Simulation summary

vdW-DF3-opt2 predicts that the (110) orthorhombic Ag2GeS2Se surface in Cmc2_1 (18.0 Å film) has an E_vac − E_VBM of 5.77 eV.

DFT-HSE06 gives the (010) surface of SrMg2O3 in Immm (4.1 Å film) a mean nearest-neighbour distance of 2.058 angstrom, a film thickness measured between the outermost atomic centers of 2.251 angstrom and a shortest nearest-neighbor distance of 1.968 angstrom.

DFT-r2SCAN predicts that trigonal Rb2KNb3O9 in P3m1 has a V/N of 13.5 Å^3/atom.

DFT-r2SCAN gives the (110) surface of MoPt8 in I4/mmm (11.8 Å film) an electron work function of 5.48 eV.

optB88-vdW gives a neutral vacant N site (Va(N)) (site 1 of 2) in monoclinic In6N2P3Sb in Pm (24-atom cell) a N(E) within ~0.4 eV of EF of 0.184 states/eV per atom.

DFT-r2SCAN predicts that a neutral vacant Ge site (Va(Ge)) (site 5 of 7) in monoclinic Sn3Ge7Si2 in Cm (36-atom cell) has a mean radial displacement of the defect's first coordination shell (positive outward) of -0.519 angstrom and a maximum host-atom displacement of 2.156 angstrom.

DFT-HSE06 predicts that As substituting for Al in NiAl2O4 in Fd-3m (6.25% As) has a net magnetic moment of the simulation cell (spin only) of 16 μB and a maximum local spin moment of 1.730 μB.

DFT-HSE06 gives tetragonal CdZnSn2As4 in I-4 a calculated largest energy gap near the Fermi level of 0.573 eV and a calculated gap between the highest occupied and lowest unoccupied levels of 0.573 eV.

AM05 gives monoclinic Cu3In2GaSe6 in C2 (remark: doubtful: it includes the strain energy of another functional's geometry) a formation energy of -0.38 eV atom⁻¹.

DFT-HSE06 predicts that the (010) monoclinic Hg2Zn2STe3 surface in Cm (8.7 Å film) has a calculated energy gap of 1.92 eV.

DFT-PBEsol predicts that Nb substituting for Zr in ZrTi3Au4 in P4mm (1 in 4) has a N(E) within ~0.4 eV of EF of 0.594 states/eV per atom.

DFT-r2SCAN predicts that a (10-11) film of CoNi2Al2 (about 9 Å thick (on the ordered crystal's own axes), with Cu for the outermost Al) has a net magnetization of 0.42 μB per atom.